{"compound": "bare MgO(100)", "system": "surface Mg atom (bonded to 5 O, and to C of the adsorbate; 0.1 Å above the adsorbate-free surface's top heavy atom) beside intact adsorbed CF2, coverage 0.71 per nm²", "method": "HSE06 ΔSCF on r2SCAN+rVV10 geometries", "remark": "its lab check passed, but had no case like this; its calibration, in a metal, may not carry over; at best metastable, as a reacted form is lower", "core-level Mg 2p3/2 binding energy (from the vacuum level of the adsorbate-free surface, calibrated to one measured line) [eV]": 53.53}